At the r²SCAN on HSE06 geometries level, the nitrogen–tin complex (N_O–Sn_Si) in low quartz (silica) (charge 0, spin 1/2, about C1 symmetry, nucleus: O with 2 Si at 1.62 Å, 2.79 Å from the atom with the most spin) shows a ¹⁷O quadrupole coupling constant of -4.87 MHz and a spin density integrated over the atom's Voronoi cell of 0.008 electrons.

According to r²SCAN on HSE06 geometries, the oxygen–oxygen complex (O_i–O_i) in m-hafnia (charge +1, spin 1/2, about C1 symmetry, nucleus: O with 1 O at 1.46 Å and 3 Hf at 2.11 to 2.37 Å, part of the defect, 3.79 Å from the atom with the most spin) has a ¹⁷O quadrupole coupling constant of -17.5 MHz and a spin density integrated over the atom's Voronoi cell of -0.001 electrons.